Simulation summary

Compound; Symmetry; Case; Functional; Remark; Isotropic component of the aluminum-27 hyperfine interaction [MHz]; ²⁷Al dipolar hyperfine coupling b (A∥ = a_iso + 2b) [MHz]
α-Al2O3; R-3c; interstitial C, charge +1, spin 1/2, about C1 symmetry, nucleus: Al with 6 O at 1.82 to 2.11 Å, 2.77 Å from the atom with the most spin; DD-PBE0 on HSE06 geometries; "this charge is never the stable one; the isotropic part lacks core polarization"; 27.4; 1.81